Calculated properties

Y$_{2}$InGaO$_{6}$ (R3, no. 146) by GGA-PBEsol -> G$_{VRH}$ 59.24 GPa, Hill-averaged Young's modulus 158.5 GPa, stiffness matrix element C11 276.2 GPa, stiffness matrix element C12 156.4 GPa, stiffness matrix element C13 104.2 GPa
NbMoRu$_{6}$ (P4/mmm, no. 123) by PET-OMat-S (machine-learned potential) -> G$_{VRH}$ 126.7 GPa, Hill-averaged Young's modulus 328.5 GPa, stiffness matrix element C11 375.6 GPa, stiffness matrix element C12 214.7 GPa, stiffness matrix element C13 216.7 GPa, stiffness matrix element C33 371.9 GPa
InAlMgO4 (R3m) by SevenNet-0 (machine-learned potential) -> G$_{VRH}$ 58.14 GPa, Hill-averaged Young's modulus 154.8 GPa, stiffness matrix element C11 229.2 GPa, stiffness matrix element C12 123.7 GPa, stiffness matrix element C13 107.0 GPa, stiffness matrix element C33 240.2 GPa
Li$_{3}$Co$_{2}$NbO$_{6}$ (C2/m, no. 12) by MACE-MPA-0 (machine-learned potential) -> G$_{VRH}$ 44.89 GPa, Hill-averaged Young's modulus 118.2 GPa, Poisson's ratio (Hill) 0.317, v$_{L}$ (polycrystal) 6.069 km/s, transverse acoustic velocity v$_{T}$ in polycrystalline form 3.143 km/s, Θ$_{D}$ (elastic) 486.6 K
CaMg$_{2}$Sb$_{2}$ (P$\bar{3}$m1, no. 164), in the CaMg$_{2}$Bi$_{2}$ lattice by PET-OMAD-S (machine-learned potential) -> G$_{VRH}$ 23.21 GPa, Hill-averaged Young's modulus 55.89 GPa, stiffness matrix element C11 66.05 GPa, stiffness matrix element C12 19.26 GPa, stiffness matrix element C13 14.55 GPa, stiffness matrix element C33 56.26 GPa
Ga$_{2}$AlSb$_{3}$ (I$\bar{4}$m2, no. 119) by GGA-PBE -> G$_{VRH}$ 29.11 GPa, Hill-averaged Young's modulus 71.94 GPa, stiffness matrix element C11 88.03 GPa, stiffness matrix element C12 15.97 GPa, stiffness matrix element C13 31.67 GPa
cinnabar-type HgTe by PET-OMat-S (machine-learned potential) -> G$_{VRH}$ 8.27 GPa, Hill-averaged Young's modulus 20.09 GPa, stiffness matrix element C11 20.63 GPa, stiffness matrix element C12 2.37 GPa, stiffness matrix element C13 8.81 GPa, stiffness matrix element C33 29.64 GPa; vs measured: HgTe (F-43m): shear modulus = 14.6 GPa (290 K, Hill average from single-crystal stiffnesses), Young's modulus = 39.4 GPa (290 K, Hill average from single-crystal stiffnesses)
rock-salt LaP (Fm$\bar{3}$m, no. 225) by GGA-PBE -> G$_{VRH}$ 44.74 GPa, Hill-averaged Young's modulus 111.4 GPa, stiffness matrix element C11 162.9 GPa, stiffness matrix element C12 27.50 GPa, stiffness matrix element C44 33.70 GPa
Ba$_{5}$OSe$_{4}$ (I4/mmm, no. 139) by SevenNet-l3i5 (machine-learned potential) -> G$_{VRH}$ 18.25 GPa, Hill-averaged Young's modulus 46.82 GPa, stiffness matrix element C11 60.94 GPa, stiffness matrix element C12 30.27 GPa, stiffness matrix element C13 16.37 GPa, stiffness matrix element C33 75.63 GPa
ZnTiCSe (R3m, no. 160), in the ZnTiCS lattice by SevenNet-l3i5 (machine-learned potential) -> G$_{VRH}$ 7.60 GPa, Hill-averaged Young's modulus 21.89 GPa, stiffness matrix element C11 69.73 GPa, stiffness matrix element C12 52.06 GPa, stiffness matrix element C13 51.61 GPa, stiffness matrix element C33 119.0 GPa
Al4AsN3 (P-43m) by GGA-PBE (remark: doubtful) -> G$_{VRH}$ 66.27 GPa, Hill-averaged Young's modulus 171.7 GPa, stiffness matrix element C11 203.9 GPa, stiffness matrix element C12 108.2 GPa, stiffness matrix element C44 82.46 GPa, Poisson's ratio (Hill) 0.296
Sn$_{3}$Sb$_{4}$ (P6$_{3}$/m, no. 176) by GGA-PBEsol -> G$_{VRH}$ 4.30 GPa, Hill-averaged Young's modulus 12.54 GPa, stiffness matrix element C11 48.41 GPa, stiffness matrix element C12 46.56 GPa, stiffness matrix element C13 52.75 GPa, stiffness matrix element C33 73.46 GPa
Al$_{2}$PAs (R3m, no. 160) by PET-OMat-S (machine-learned potential) -> G$_{VRH}$ 42.73 GPa, Hill-averaged Young's modulus 107.4 GPa, stiffness matrix element C11 138.1 GPa, stiffness matrix element C12 45.57 GPa, stiffness matrix element C13 36.98 GPa, stiffness matrix element C33 147.8 GPa
cubic SrSnO$_{3}$ by GGA-PBEsol -> G$_{VRH}$ 94.00 GPa, Hill-averaged Young's modulus 235.0 GPa, stiffness matrix element C11 306.7 GPa, stiffness matrix element C12 81.81 GPa, stiffness matrix element C44 83.37 GPa
Pb4SnTe5 (I4/mmm) by GFN1-xTB (tight binding) -> G$_{VRH}$ 50.26 GPa, Hill-averaged Young's modulus 128.6 GPa, stiffness matrix element C11 169.6 GPa, stiffness matrix element C12 140.3 GPa, stiffness matrix element C13 -17.36 GPa, stiffness matrix element C33 324.4 GPa
Ti3VSi4 (Pmmm) by MACE-MPA-0 (machine-learned potential) -> G$_{VRH}$ 48.91 GPa, Hill-averaged Young's modulus 131.2 GPa